DFT results

With rev-vdW-DF2, we obtain for Ga_Sn (site 2 of 2) in PtSn2TaSe8 in P3m1 (25% Ga doping) a density of states N(E) averaged over approximately EF ± 0.4 eV of 0.367 states/eV per atom.

Calculations on Hf substituting for Ti in L12 TiIr3 in Pm-3m (1 in 8) with MVS yield a density of states N(E) averaged over approximately EF ± 0.4 eV of 0.597 states/eV per atom.

With r2SCAN, we obtain for an In3Ni7(100) slab in C2/m (19.5 Å thick film) a density of states N(E) averaged over approximately EF ± 0.2 eV of 0.941 states/eV per atom.

With SevenNet-l3i5 (machine-learned potential), we obtain for Sn2BaO3 in Imma (remark: doubtful: it relaxed to a cell whose proportions differ from the given one's by over 8%) a lowest optical phonon frequency at Γ (imaginary shown as negative) of 47.45 cm-1.

With r2SCAN, we obtain for neutral F_i in CsGeO6I in P312 (supercell of 27 atoms) a cell spin magnetic moment of 1 μB and a maximum local spin moment of 0.601 μB.

Calculations on In2Al2NPAs2 in Pmm2 with WC (remark: doubtful: it includes the strain energy of another functional's geometry) yield an energy of mixing ΔE_mix (reference states: In4NPAs2 and Al4NPAs2, both in space group Pmm2) of 35.58 meV per atom.

Calculations on an Al5Ag3(010) slab in Cm (7.3 Å thick film) with EAM (force field) yield a surface energy σ of 1.09 J/m^2.

Calculations on a GaY3Se2(010) slab in Immm (14.4 Å thick film) with optPBE-vdW yield a density of states N(E) averaged over approximately EF ± 0.2 eV of 0.296 states/eV per atom.

With HSE06, we obtain for InLiSi2O6 pyroxene a calculated min. direct gap of 5.818 eV.

With SCAN+rVV10, we obtain for a free-standing 2D crystal of BiTe2Br4 in P-1 (1 monolayer) a calculated band gap of 1.20 eV.

Calculations on Zn substituting for Al in CaGa3Al in I4mm (1 in 9) with r2SCAN (remark: doubtful) yield a density of states N(E) averaged over approximately EF ± 0.4 eV of 0.229 states/eV per atom.

Calculations on an AlHf2B6(10-10) slab in P6/mmm (13.9 Å thick film) with mBEEF yield a density of states N(E) averaged over approximately EF ± 0.2 eV of 0.282 states/eV per atom.

Calculations on a ZnInScSe3(010) slab in P21/m (3.9 Å thick film) with r2SCAN yield an IP of 5.92 eV.

With r2SCAN, we obtain for a (100)-oriented surface of UBi2 (uranium dibismuthide) in P4/nmm (4.4 Å thick film) (remark: not the ground state; doubtful: the cell isn't fully relaxed) a work function φ of 4.66 eV.

With HSE06, we obtain for a thin (110)-oriented layer of AgBSe2 (ca. 8 Å thick, in the ordered crystal's own setting, outermost Se sites occupied by S) an IP of 6.07 eV.

Calculations on an In2AuPd8(001) slab in Immm (18.0 Å thick film) with HSE06 yield a density of states N(E) averaged over approximately EF ± 0.2 eV of 0.311 states/eV per atom.